DFT results

Crystal & Symmetry & Case & Method & Remark & Result \\
\hline
CaCdZn5Se7 & R3m & - & PET-OMat-S (machine-learned potential) & - & formation energy from the elements -0.81 eV atom⁻¹ \\
Rb5Li3O4 & P-43m & - & DFT (r2SCAN) & doubtful: the cell and its end members may not have kept one structure & mixing energy relative to Li2O and Rb2O in the Fm-3m structure 450.6 meV/atom \\
Co3Ag2Cu & C2/m & cell parameters taken from Co3Ag2Al & DFT (r2SCAN) & - & net magnetization 0.91 Bohr magnetons per atom \\
KCa2TaO5 & Immm & - & MACE-MPA-0 (machine-learned potential) & without LO-TO splitting & maximum zone-center phonon frequency (no LO-TO splitting) 703 cm-1 \\
La2PtTe & R-3m & - & hybrid DFT (HSE06) & - & formation energy from the elements -1.53 eV atom⁻¹ \\
BaMgO2 & Pnma & - & r²SCAN+rVV10 & doubtful: it includes the strain energy of another functional's geometry & energy relative to the P4/nmm phase 43.06 meV/atom \\
Zn2SnS4 & I-4 & - & hybrid DFT (HSE06) & - & lowest Γ-point phonon frequency excluding acoustic modes (imaginary reported as negative) 94.88 cm-1 \\
LiH & R3m & -3% (0001) biaxial strain & BEEF-vdW & - & energy relative to the unstrained structure 5.955 meV/atom; average in-plane stress (tensile positive) -3.737 GPa \\
ZnCdSSe & Cm & - & rev-vdW-DF2 & - & formation energy from the elements -0.71 eV atom⁻¹ \\
In5P3Sb2 & Imm2 & - & DFT (r2SCAN) & - & lowest Γ-point phonon frequency excluding acoustic modes (imaginary reported as negative) 37.65 cm-1; average κL at 300 K 11.91 W m⁻¹ K⁻¹; directionally averaged lattice thermal conductivity at 300 K without isotope scattering 11.96 W m⁻¹ K⁻¹ \\
HgZn5S6 & C222 & - & r²SCANh & - & calculated minimum direct band gap 2.608 eV \\
In2BP3 & Imm2 & - & hybrid DFT (HSE06) & - & effective mass of electrons 0.34 m0 \\